Calculated properties

monoclinic In2 N8 Sc3 Y3 [Pm], Ge_In (site 1 of 2), 1 in every 4 substituted / optB86b-vdW (remark: doubtful: it includes the strain energy of another functional's geometry) / substitution energy: 0.93 eV
hexagonal Ag2 In1 [P-6m2], Sn_In (site 1 of 3), 1 in every 16 substituted / DFT-r2SCAN / substitution energy: 0.46 eV
Ge4SSe3 [Pm], I substituting for S (site 1 of 2), 1 in 4 / DFT (LDA) (remark: doubtful: it includes the strain energy of another functional's geometry) / substitution energy: 0.68 eV
monoclinic Cl1 I1 O1 Pb2 [C2/m], S_O, 1 in every 6 substituted / SevenNet-0 (machine-learned potential) / substitution energy: 1.59 eV